formula; space group; system; functional; remark; result
O vacancy near the interface of Hf₀.₅Zr₀.₅O₂/SiO₂ on the (001) surface of Si; -; 0.6 Å into the amorphous SiO2 from interface 2, the first interface of SiO2 with Hf0.5Zr0.5O2, at a site bonded to 2 Si; hybrid DFT (HSE06); "one site in one model; the carrier is trapped on other atoms nearby; this method missed its lab check"; isotropic Zr-91 hyperfine coupling of the atom with the most spin (charge state +1) -27.1 MHz
a-ZrSiO₄; -; reaction Si-O + NH3 → Si-NH2 + H-O of one molecule with one Si-O bond, for a representative 1.64 Å bond between the Si under attack (bound to 4 O) and the leaving-group O (bound to 1 Si and 2 Zr, at 113° and 132° to the bond); rev-vdW-DF2 on r2SCAN+rVV10 geometries; "barely checked against measurements; a learned potential made the glass; other bonds change too; probably about 0.2 eV too low, to judge by coupled cluster on molecules; the search is unsure in glasses with a metal; includes the molecule's move from another atom, where it may react more easily"; activation barrier (from the molecule's lowest state beside the bond) 3.18 eV
the reaction N2O* → NO* + N* on Ru(0001) precovered with 1.9 (MeCp) per nm²; -; 1.59 nm² cell; optB88-vdW//rev-vdW-DF2; not checked against measurements; reaction energy (each species adsorbed separately) -2.17 eV
amorphous InGaZnO_x (In/Ga/Zn molar ratio 1/3/2); -; "O atom (bonded to 2 Ga and 1 Zn; 2.84 Å from the defect) at interstitial H (charge +1; as a hydroxyl; nearest metals Zn at 2.3 Å, Ga at 2.3 Å, Zn at 2.8 Å, Ga at 2.9 Å and Ga at 3.0 Å)"; LAK on r2SCAN geometries; "such values missed their lab check; a learned potential made the glass; includes a lasting rearrangement of the glass"; quadrupole coupling C_Q of ¹⁷O 5.41 MHz
monoclinic HfO₂; P2₁/c; nearest-neighbor Hᵢ–In(Hf) pair, total spin moment of 1 μB in the -1 charge state and 0 μB in the -2 charge state, with a metastable structure in the -1 charge state; DFT (r2SCAN); "one charge is never the lowest (negative U); the pair isn't bound at some charges; such values missed their lab check"; "relaxation energy (charge -1, from the geometry of charge -2) 1.51 eV; Huang Rhys factor (charge -1, from the geometry of charge -2) 47; effective phonon energy (charge -1, along the -1/-2 configuration coordinate) 28 meV; relaxation energy (charge -2, from the geometry of charge -1) 2.07 eV; Huang Rhys factor (charge -2, from the geometry of charge -1) 51; effective phonon energy (charge -2, along the -1/-2 configuration coordinate) 37 meV"
gas-phase dissociative electron attachment e⁻ + Hf(SiCl3)(NMe2)3 → Hf(SiCl3)(NMe2)2⁻ + NMe2; -; -; r2SCAN-D4//ωB97X-D3(BJ); "not checked against measurements; a ground state's spin is unsure"; thermochemical threshold energy at 0 K 3.11 eV
YAG (Y3Al5O12); Ia-3d; interstitial K; DFT (r2SCAN); a lower state may be missing; "unpaired electrons (charge +1) 0.0; unpaired electrons (charge 0) 1"
H at an interstitial site in amorphous In-Nb oxide (In:Nb = 5:1 at. ratio); -; -; DD-PBE0; "a learned potential made the glass; not checked against measurements; single trapped electrons weren't searched, and may be lower in hybrids"; standard deviation over sites of the transition level (+1/-1, counting only the hydride at -1) 0.19 eV
beta-Si₃N₄; -; point defect Pd(Si), charge -3, spin 1/2, about C1 symmetry, nucleus: N with 3 Si at 1.72 to 1.77 Å, 4.73 Å from the atom with the most spin; hybrid DFT (HSE06); -; "isotropic ¹⁴N hyperfine coupling a 3.98 MHz; axial ¹⁴N hyperfine coupling b (A∥ = a + 2b) 0.54 MHz; quadrupole coupling eQVzz/h of ¹⁴N -2.36 MHz; field-gradient asymmetry η 0.17; net spin on the atom (in its Voronoi cell) 0.011 electrons; net s spin on the atom (in its PAW sphere) 0.001 electrons"
fluorine interstitial near the heterointerface of an amorphous Al₂O₃ film on amorphous InGaZn₄O₇; -; 3.7 Å from interface 1 in a-Al₂O₃, bonded to 1 Al for q = +1 and to 2 Al for q = -1; HISS; "one site in one model; includes a wider rearrangement of the stack; involves a charge at which the stack's own anions bond to each other; the defect moves or rebonds away from this site; its depth differs with its charge; the same calculation in HSE06 missed its lab check"; transition level above valence band of amorphous InGaZn4O7 (+1/-1) 1.44 eV
a-Ga-Zn-O (cation ratio Ga:Zn = 5:1); -; "O atom (bonded to 3 Ga; 3.31 Å from the defect) at an O vacancy (charge +2; the missing O was bonded to 3 Ga; nearest metals Ga at 1.8 Å, Ga at 2.0 Å, Ga at 2.4 Å, Ga at 3.2 Å and Ga at 3.2 Å)"; HSE06 on r2SCAN geometries; "such values missed their lab check; a learned potential made the glass"; quadrupole coupling C_Q of ¹⁷O 5.27 MHz
the aqueous oxidation of the Ge-Ge bond of GeH(GeH3)(OH)-GeH3 (a cluster model of germanium) by H2O2 with HF; -; 3 further explicit waters, etchant at 1 mol/L, its parts already together, multistep oxidation; r2SCAN-D4/SMD//B3LYP-D4; "this method missed its lab check; no saddle was found, so a constrained structure stands in for it"; Gibbs energy of the first transition state relative to the separated reactants (Ge-O forms and H transfer, 25 °C) 61.5 kJ/mol